Computed values

LDA run on Pb3 S1 Se2(001) slab in Immm, 19.2 Å film (remark: doubtful: it includes the strain energy of another functional's geometry) finished: surface energy = 0.54 J/m²
HSE06 run on Mg2ZnO3 in P-3m1 finished: computed widest gap near the Fermi level = 4.940 eV, computed gap between filled and empty levels = 4.940 eV